DFT results

Calculations on Sr₂RuO₅ (Pnma, no. 62) with DFT-r2SCAN yield a hole effective mass along a of 4.8 mₑ, a hole mass parallel to the c-axis of 7.4 mₑ and a mh* (∥ b) of 37 mₑ.

Calculations on Na₂Ge₂S₅ (Cmcm, no. 63) with DFT-r2SCAN yield a hole effective mass along a of 1.4 mₑ, a hole mass parallel to the c-axis of 1.4 mₑ and a mh* (∥ b) of 8.0 mₑ.